Within PBE+D4, Al2Se3 (space group R3) (under biaxial strain of +2.25% in the (0001) plane, other dimensions fixed) is found to have a hole eff. mass (directional harmonic avg.) of 1.300 m_0, a strain-induced change in total energy of 7.690 meV/atom and a mean in-plane stress (negative in compression) of 2.144 GPa.
Within DFT-LDA, Hf2IrAgSn2 (space group R3m) (+1.6% uniaxial deformation along [1-100]) is found to have a hole eff. mass (directional harmonic avg.) of 0.409 m_0, a strain-induced change in total energy of 2.744 meV/atom and a uniaxial stress (+ tensile, − compressive) of 2.721 GPa.
Within DFT-LDA, Ba3MgNb2O9 (space group P-3m1) (-3.6% uniaxial deformation along [0001]) is found to have a hole eff. mass (directional harmonic avg.) of 1.254 m_0.
cubic perovskite LaAlO3 (-0.8% (001) biaxial strain) was studied in DFT (PBE) (remark: doubtful), where its hole eff. mass (directional harmonic avg.) equals 0.919 m_0.
YLuO3 (space group R32) (-1% (11-20) biaxial strain) was studied in DFT (PBE) (remark: doubtful), where its hole eff. mass (directional harmonic avg.) equals 1.963 m_0.
AlB2N3 (space group Cmc21) (at 4 gigapascals) was studied in r2SCAN meta-GGA (remark: doubtful), where its hole eff. mass (directional harmonic avg.) equals 1.061 m_0.
Within DFT-LDA, ordered Sn0.75Ge0.25S (space group Cm) is found to have a hole eff. mass (directional harmonic avg.) of 0.267 m_0.
MgCdZnTe3 (space group P3m1) (+1% biaxial strain in the (0001) plane) was studied in r2SCAN meta-GGA, where its hole eff. mass (directional harmonic avg.) equals 0.283 m_0, its strain-induced change in total energy equals 1.527 meV/atom and its mean in-plane stress (negative in compression) equals 0.743 GPa.
ZrSiC2 (space group P3m1) was studied in LAK, where its hole eff. mass (directional harmonic avg.) equals 0.821 m_0.
θ-Al2O3 (under biaxial strain of -4.5% in the (001) plane, other dimensions fixed) was studied in r2SCAN meta-GGA, where its hole eff. mass (directional harmonic avg.) equals 3.861 m_0, its strain-induced change in total energy equals 60.74 meV/atom and its mean in-plane stress (negative in compression) equals -24.17 GPa.
Within rVV10, AlGa2N3 (space group Fmm2) (remark: doubtful: it relaxed to a cell whose proportions differ from the given one's by over 8%) is found to have a hole eff. mass (directional harmonic avg.) of 1.156 m_0.
Within PBE+D3(BJ), ordered WS1.2Se0.8 (space group Cm) (-2.4% (001) biaxial strain) is found to have a hole eff. mass (directional harmonic avg.) of 0.697 m_0, a strain-induced change in total energy of 10.72 meV/atom and a mean in-plane stress (negative in compression) of -4.077 GPa.
Within LAK, Sn2SiGeO8 (space group Pmmn) is found to have a hole eff. mass (directional harmonic avg.) of 1.458 m_0.
In2GeSiO7 (space group Cm) was studied in r2SCAN meta-GGA (remark: doubtful), where its hole eff. mass (directional harmonic avg.) equals 2.421 m_0.
Within revTPSS, ScNbO4 (space group P-4m2) is found to have a hole eff. mass (directional harmonic avg.) of 1.216 m_0.
rutile TiO2 (space group P42/mnm) (-1.5% (001) biaxial strain) was studied in GFN1-xTB (tight binding), where its hole eff. mass (directional harmonic avg.) equals 0.806 m_0, its strain-induced change in total energy equals 3.359 meV/atom and its mean in-plane stress (negative in compression) equals -3.978 GPa. As measured, unstrained TiO2 (anatase, I41/amd) has a hole mass of 0.8 m_e (298 K).